formula, space group, case, functional, remark, result
4H-silicon carbide, #186, "Ge(Si)-Mg(Si), on the hexagonal site of Si and the quasi-cubic site of Si, net spin 3 μB at charge +1 and 2 μB at charge 0", r2SCAN, "the pair isn't bound at some charges; such barriers missed their lab check, and real ones can be far lower", "classical barrier for hole capture at charge state 0 (configuration-coordinate diagram) 0.03 eV; nonradiative hole capture barrier in the Marcus approximation, charge state 0 before capture 0.02 eV"
HfZrO4, Pc, "Mg on Hf's site next to a vacancy of O, polar orthorhombic phase, Hf and Zr in alternate (001) planes, charge -1, spin 1/2, on the O site with 2 Hf and 1 Zr at a mean 2.11 Å, about C1 symmetry, nucleus: O with 1 Hf at 2.01 Å, 1 Zr at 2.10 Å and 1 Mg at 2.12 Å, 3.14 Å from the atom with the most spin", HSE06, -, ¹⁷O principal hyperfine coupling constant (smallest in magnitude) -19.1 MHz; ¹⁷O HFC principal value Aii (second largest in magnitude) -19.3 MHz; largest-magnitude principal value of the ¹⁷O hyperfine tensor -28.1 MHz; core correction A1c to the ¹⁷O Fermi-contact hyperfine coupling 2.05 MHz
amorphous Ga-Zn oxide (Ga:Zn = 1:1), -, "Ga atom (bonded to 4 O; 3.04 Å from the defect) at an O vacancy holding one H (charge +1; as H on metal; the missing O was bonded to 1 Ga and 2 Zn; nearest metals Zn at 1.7 Å, Zn at 2.0 Å, Ga at 2.9 Å, Ga at 3.0 Å and Ga at 3.4 Å)", LAK on r2SCAN geometries, such values missed their lab check; a learned potential made the glass, gallium-71 quadrupolar coupling C_Q 14.4 MHz
titanium nitride (TiN), #225, "In(Ti), rich limits set by the pure elements or spontaneous vacancies, ignoring other compounds", r2SCAN, not checked against measurements, "In impurity formation energy in the Ti-rich limit, referenced to bulk In 5.10 eV; In impurity formation energy in the N-rich limit, referenced to bulk In 2.88 eV"
tetragonal (P42/nmc) Hf0.5Zr0.5O2 with Y on 12.5% of the cation sites and Mo on 6.25% of the cation sites, -, "stress-free, one quasi-random Hf13Zr13Y4Mo2O64 cell", LDA, "the same calculation in r2SCAN+rVV10 missed its lab check; the tetragonal cell is distorted, and is tetragonal only on average", energy above the polar orthorhombic phase (Pca2_1) -20.9 meV per formula unit
bare monoclinic-phase ZrO₂ (1̄11) substrate, -, "O atom (bonded to C, and to Zr of the surface; O-C 1.29 Å, O-surface Zr 2.16 Å) of intact adsorbed CoCp(CO)2, coverage 0.75 per nm²", r2SCAN on r2SCAN+rVV10 geometries, "less sure, as electrons probably drifted into a level that the hole pulls down", "final-state Bader charge of O, including the core-hole charge -0.74 e; change in adsorbate Bader electron population from the ground state to the core-hole state (overestimates electron transfer) 0.30"
galena (lead sulfide), #225, As(Pb), r2SCAN+rVV10, -, Bader charge on As for defect charge state q = +1 0.90 e
beta-silicon nitride, #176, "B(Si)-Hf(Si), charge 0, spin 1/2, about Cs symmetry, nucleus: Si with 4 N at 1.73 to 1.76 Å, 3.2 Å from the atom with the most spin, mean of 2 alike", HSE06, the isotropic part lacks core polarization, weakest principal silicon-29 hyperfine coupling 3.69 MHz; ²⁹Si principal hyperfine coupling constant (intermediate in magnitude) 5.40 MHz; largest-magnitude principal value of the ²⁹Si hyperfine tensor 5.59 MHz
silicon (Si), -, "Au(Si)-In(Si), charge -1, spin 1/2, about Cs symmetry, nucleus: Au with 3 Si at 2.35 to 2.39 Å and 1 In at 2.74 Å, part of the defect, 2.38 Å from the atom with the most spin", PBEsol on HSE06 geometries, "transition-metal guests' couplings missed their lab check; the orbital term is left out, and may be large", isotropic HFCC of gold-197 -12.5 MHz; ¹⁹⁷Au anisotropic hyperfine coupling b (A∥ = a + 2b) 14.7 MHz
decomposition of surface-bound SiH₃ to surface-bound SiH₂ and H on Si-terminated IrSi(011) (b < a < c) bearing an Si precoverage of 15.3 per nm², -, 1.57 nm² cell, harmonic transition-state theory on r2SCAN+rVV10//rev-vdW-DF2, the same calculation in rev-vdW-DF2 missed its lab check on clean surfaces' barriers; the layer is metastable, base-10 logarithm of the forward reaction rate constant in s⁻¹ at 200 °C 3.1; base-10 logarithm of the forward reaction rate constant in s⁻¹ at 300 °C 4.7; base-10 logarithm of the forward reaction rate constant in s⁻¹ at 400 °C 5.9
alpha-quartz silica, #154, "Tc(Si), net spin 4 μB at charge -1 and 3 μB at charge -2", HSE06, such energies were too low in their lab check, "vertical photoionisation energy for electron release from charge state -2 1.73 eV; vertical luminescence energy for valence-band hole capture, initial defect charge -2 6.09 eV"
"amorphous multicomponent oxide with In, Ga and Zn cations in a mole ratio of 2:2:1", -, metal with a share of the trapped electrons at interstitial H (charge -1; with two electrons trapped on metals), LAK ΔSCF on r2SCAN geometries, "not checked against measurements; a learned potential made the glass; without the cell's charged background, about 0.2 eV higher per unit of positive charge; some sites may ionize in a larger cell; some sites aren't minima in HSE06; some sites include a lasting rearrangement of the glass; most sites are probably less stable than at charge +1", mean In 3d core-level binding-energy shift over the 19 sites bonded to 4 O (relative to the In mean in the defect-free film) -0.42 eV
diamond (Fd-3m) with Tl on 1.56% of the C sites (2.8×10²¹ cm⁻³), -, "periodic array of neutral dopants, at the undoped r2SCAN lattice, no spin-orbit coupling", TASK on r2SCAN geometries, not checked against measurements, total spin moment per impurity 0.97 μ_B; local magnetic moment of Tl 0.16 μ_B; spin moment on the atoms adjacent to Tl 0.38 μ_B
amorphous ternary oxide containing gallium and zinc in a mole ratio of 2 to 1, -, "H atom (neighbours Ga at 1.58 Å (which has 3 O); nearest O at 2.79 and 2.84 Å) at an O vacancy holding one H (charge 0; as H on metal; the missing O was bonded to 3 Ga; nearest metals Ga at 2.2 Å, Ga at 2.3 Å, Ga at 2.4 Å, Ga at 2.7 Å and Zn at 3.0 Å)", HSE06 on r2SCAN geometries, not checked against measurements; a learned potential made the glass; this form is never the stable one in HSE06, isotropic hyperfine constant A_iso of ¹H 30.2 MHz; ¹H hyperfine coupling tensor principal component (smallest in magnitude) 26.7 MHz; intermediate-magnitude principal value of the ¹H hyperfine tensor 28.4 MHz; principal hyperfine parameter Aii of ¹H (largest in magnitude) 35.5 MHz
perovskite BaZrO₃:Si (1 Si_Zr per 8 f.u.), -, "stress-free, space group P1, pseudocubic axes a ≤ b ≤ c", PBEsol, "the same calculation in r2SCAN+rVV10 missed its lab check; functionals disagree on how polar it is; the cell is polar, so this may be a frozen ferroelectric's response; its symmetry isn't settled", frequency of the a-polarised soft phonon 54 cm⁻¹; soft-mode frequency along the b axis 107 cm⁻¹; soft TO mode frequency for E ∥ c 114 cm⁻¹; fractional soft-mode contribution to ε_ion along a 0.17; soft-mode share of the b-axis lattice permittivity 0.12; relative weight of the soft mode in the phonon part of the permittivity (E ∥ c) 0.15
InGaZnO₄ in the amorphous state, -, "In atom (bonded to 5 O; 3.81 Å from the defect) at an O vacancy with one H 2.6 Å away (charge -1; as H on metal; the missing O was bonded to 1 In, 1 Ga and 1 Zn; the metals nearest to the vacant site are In at 1.5 Å, Ga at 1.6 Å, Ga at 2.6 Å, Ga at 3.5 Å and Ga at 3.6 Å)", LAK on r2SCAN geometries, "such values missed their lab check, which had only other elements; a learned potential made the glass; the structure isn't a minimum in HSE06; metals trap two of the electrons, and in HSE06 such forms are almost never as stable as charge +1", ¹¹⁵In quadrupolar coupling constant C_Q 268 MHz
cubic diamond (carbon), -, "Ba(C), charge -2, no free-carrier scattering", HSE06 (partly with r2SCAN force constants) + T-matrix and Boltzmann transport, "the same calculation in r2SCAN missed its lab check on dopants that give free carriers; from a small supercell, whose images affect the defect strongly", critical defect concentration for a 10% drop in κL at 300 K 1.1e+18 per cm³; critical defect concentration for a 50% drop in κL at 300 K 1.4e+19 per cm³
rutile tin dioxide, #136, "Al(Sn)-Al(Sn), charge -1, spin 1/2, about Cs symmetry, nucleus: Sn with 6 O at 2.04 to 2.21 Å, 2.21 Å from the atom with the most spin", PBEsol on HSE06 geometries, -, Voronoi spin population of the atom -0.006 electrons
F at the Σ13 (431)[-111] symmetric tilt grain boundary in fcc Cu, -, "substituting for Cu, 1.02 solute atoms per nm²", LAK + Landauer transport, the same calculation in r2SCAN missed its lab check on pure metals' clean boundaries; may not be converged, excess specific resistance relative to the clean boundary 0.091 fΩ m²; resistance–area product (RA) 0.238 fΩ m²; 1 − T̄ (T̄ = mean electron transmission probability) 21.5 %; Landauer conductance per unit area 0.9062 ×10¹⁵ S/m²
clean InSb(110) surface, -, "reaction GaCl3(g) → GaCl2* + Cl* (dissociative adsorption; GaCl2 goes to the Sb atom and Cl to the In atom) at two bonded surface atoms (bare In and bare Sb), 1.80 nm² cell", r2SCAN+rVV10, not checked against measurements, "adsorption energy before reaction, E(adsorbed) − E(separated) -2.06 eV; energy of the product relative to the separated reactants -1.61 eV"
"bare cubic TaN(100), distorted", -, "Ta atom (bonded to 5 Cl, and to N and 2 Ta of the surface) of intact adsorbed TaCl5, coverage 0.65 per nm²", RPBE ΔSCF on r2SCAN+rVV10 geometries, "its lab check passed, but had no case like this; the thin slab distorts; the surface is metastable, as it has a lower form; the slab is probably too thin, so it may be 0.4 eV off; its calibration, in a metal, may not carry over; less sure for a transition metal in a compound", "Ta 4f7/2 binding energy (referenced to the Fermi level, calibrated to one measured line) 23.61 eV"
zinc-blende GaAs, F-43m, "S on As's site next to a vacancy of Ga, net spin 2 μB at charge 0 and 1 μB at charge -1", HISS, "the spin is unsure; the carrier changes its orbital on the way; from an extrapolated curve; such barriers missed their lab check, and real ones can be far lower", classical barrier for hole capture at charge state -1 (configuration-coordinate diagram) 0.05 eV
"Ru(0001) with 0.25 ML of O in hcp hollows, (2×2)", -, "band of the C-H stretch of CH3 bonded to N (the 4th highest in wavenumber of 4 such; one mode per cell) at the reacting site after the step Hf(NMe2)4 → Hf(NMe2)3* + NMe2*, 1.0 nm² cell", r2SCAN+rVV10, the product may have lower forms, d_avg of the bonds involved in the stretching mode 1.120 Å; longitudinal Cartesian force constant between the bonded atoms 22.7 eV/Å²
Si dangling orbital (•Si≡Ge2Si) in the near-interface region of HfO₂/SiO₂ on (001)-oriented Si₀.₇₅Ge₀.₂₅ strained to the Si lattice, -, "0.6 Å into the Si0.75Ge0.25 from interface 4, the lower (001) face of Si0.75Ge0.25 against SiO2, total charge 0, reaction: Si-H + H2O → Si-OH + H2", r2SCAN, one path at one site in one model; not checked against measurements, "ΔEIS relative to a lone neutral passivated DB and H₂O gas 0.24 eV; energy of the transition state with respect to a lone neutral passivated site and a free H₂O molecule 1.79 eV; E_final − [E(isolated neutral passivated site) + E(H₂O, gas)] 0.07 eV"
anatase titanium dioxide, -, "N(O), net spin 0 μB at charge +7 and 1 μB at charge +6", HSE06, "it has rearranged away from the named sites; the same atoms are lower as another defect; one charge is never the lowest (negative U); an unsure charge correction; one vibration describes it poorly; the host also self-traps holes; such barriers missed their lab check, and real ones can be far lower", classical barrier for hole capture at charge state +6 (configuration-coordinate diagram) 0.00 eV
extra Sb atom in organosilicate glass (SiCOH) with one methyl group to three Si, -, "charge 0, mean over cells", r2SCAN+rVV10 on r2SCAN geometries, not checked against measurements; the glass is a bond-switching model, Em for migration 10 Å away from the lowest-energy site 2.21 eV
Pca2₁ HfO₂ with Ba on 3.12% and W on 3.12% of the cation sites, -, "stress-free, one quasi-random Hf30BaWO64 cell", LDA, not checked against measurements, lattice constant a 5.201 Å; b-axis lattice constant 5.004 Å; c-axis lattice constant 5.024 Å
pristine molybdenum (110) surface, -, "one impact of a neutral 5 eV Cl atom, incident along the normal, on a line that passes 0.87 Å from Mo at the top and 0.84 Å from Mo 2.1 Å below the top, slab at 0 K", r2SCAN molecular dynamics, "not checked against measurements; one trajectory, not a mean", "relaxed Cl depth below the highest host atom (negative above), for the Cl that stays -2.0 Å; number of the slab's bonds left broken between the atoms that remain, after relaxing 0.00"
an O vacancy with 2 N in place of 2 O beside it near the interface of amorphous SiO2 on amorphous InGaZnO4, -, 6.4 Å into the amorphous InGaZnO4 from interface 1, HSE06, one site in one model; the defect moves or rebonds away from this site, "total spin magnetisation in charge state +1 1 μ_B; largest atomic Hirshfeld spin population, on N, charge state +1 0.78 μ_B"
"amorphous multicomponent oxide with In, Ga and Zn cations in a mole ratio of 10:1:1", -, "O vacancy holding one H (charge 0; as H on metal; the missing O was bonded to 2 In and 1 Ga; nearest metals Ga at 2.1 Å, In at 2.4 Å, In at 2.8 Å, In at 3.2 Å and In at 3.5 Å)", HSE06 on r2SCAN geometries, not checked against measurements; a learned potential made the glass; it may ionize in a larger cell; this form is never the stable one in HSE06, "second-moment width √M2 of the full In, Ga and H ESR hyperfine envelope 654.7 mT; standard deviation σ of the entire In, Ga and H hyperfine pattern in ESR after removing the nucleus with the largest contribution 26.4 mT; unpaired-spin participation ratio relative to the cell size (about 180 atoms) 0.026"
trimolybdenum silicide (Mo₃Si), #223, "vacancy-mediated Zr diffusion, on Mo's site, paired with a vacancy of Mo", r2SCAN, not checked against measurements; activation energies built on it missed their lab check, "barrier to long-range 3D migration 3.73 eV; highest saddle-point energy for solute jumps, relative to the most stable solute–vacancy pair 3.60 eV"
"ZrN(100) slab, initially bare, with O surface coverage of 14.3 atoms per square nanometre", -, 0.84 nm² cell, r2SCAN+rVV10, "a rebuilt layer, which a real surface needn't reach; from a provisional projection; the slab may be too thin", "initial mean ICOHP of intact Zr–N backbonds, surface Zr later bonded to 1 added O -3.13 eV; mean ICOHP of remaining zirconium–nitrogen back bonds after the modification at surface Zr attached to 1 added O -5.08 eV"